First-principles data

Compound, Space group, System, Method, Longest As–neighbour distance in the first coordination sphere [Å], Relative volume change [%]
B4P2AsSb, Amm2, at 7.5 GPa, r2SCAN, 2.076, -4.701